Simulation summary

PtNiGeSi (Pmm2, #25), at 5 GPa by HSE06 hybrid DFT -> electronic density of states near the Fermi level (within about 0.2 eV) 0.169 states/eV per atom, average v_F 8.019 10⁵ m/s
YZrAg2 (Amm2, #38) by GGA-PBEsol -> electronic density of states near the Fermi level (within about 0.2 eV) 1.127 states/eV per atom, average v_F 2.248 10⁵ m/s, G_VRH 18.58 GPa, Hill Young's modulus E_H 51.93 GPa, directionally averaged bare plasma frequency 3.172 eV, orientation-averaged ρλ product 13.71 10⁻¹⁶ Ω m²
SnSi9 (R3m, #160), on the lattice of GeSi9 by r2SCAN meta-GGA -> electronic density of states near the Fermi level (within about 0.2 eV) 0.063 states/eV per atom
BaAu2Ga (R-3m, #166), on the lattice of BaCu2Ga by DFT-LDA -> electronic density of states near the Fermi level (within about 0.2 eV) 0.466 states/eV per atom, average v_F 7.025 10⁵ m/s
MoAuZn (P4mm, #99) by MS1 -> electronic density of states near the Fermi level (within about 0.2 eV) 0.601 states/eV per atom
Sc3S4 (I4/mmm, #139), +1.6% biaxial strain in the (100) plane by HSE06 hybrid DFT -> electronic density of states near the Fermi level (within about 0.2 eV) 0.226 states/eV per atom, E(ε) − E(0) 6.770 meV atom⁻¹, average in-plane stress (tensile positive) 3.292 GPa
beta-TiBr3, at 2 GPa by r2SCAN+rVV10 (remark: doubtful: the k-mesh, or the interpolation on it, may be too coarse) -> electronic density of states near the Fermi level (within about 0.2 eV) 0.678 states/eV per atom, spin polarization ratio near the Fermi energy 55.10 %, maximum local spin moment 0.132 μ_B
B19′ NiTi, +2% uniaxial strain along [100] by r2SCAN meta-GGA -> electronic density of states near the Fermi level (within about 0.2 eV) 0.564 states/eV per atom, average v_F 2.709 10⁵ m/s